Simulation summary

Compound; Symmetry; Case; Theory; Remark; Quadrupole coupling eQVzz/h of ⁷Li [MHz]; Field-gradient asymmetry η
wurtzite AlN; P63mc, #186; pair made of an O-for-N substitution and a Li-for-Al substitution, charge 0, spin 1/2, about Cs symmetry, nucleus: Li with 3 N at 1.92 to 2.35 Å and 1 O at 2.03 Å, part of the defect, 2.35 Å from the atom with the most spin; hybrid DFT (HSE06); the sign means little, as η is near 1; -0.34; 0.96